## BaFeRhO6 (#149), under 3 GPa
PBEsol+SOC results
remark: doubtful
density of electronic states g(E) within roughly 0.2 eV on either side of the Fermi level: 0.279 states/eV per atom
maximum local spin moment: 1.760 μB
highest atom-resolved orbital moment m_L in absolute value: 0.014 μB